Simulation summary

When Rh₃Pt₃Au₂Zn₄ (space group I4/mmm, No. 139) is calculated with HISS, the volume is 14 Å³/atom.

When VW₃Se₇Te (space group P3m1, No. 156) is calculated with rVV10, the volume is 22 Å³/atom.

We ran r2SCAN+SOC on CaScPt2 (space group Amm2) and found that its volume is 20 Å³/atom.

We ran CHGNet 0.3.0 (machine-learned potential) on AuAgCl6 (space group R-3) (-1% biaxial strain in the (0001) plane) and found that its volume is 24 Å³/atom.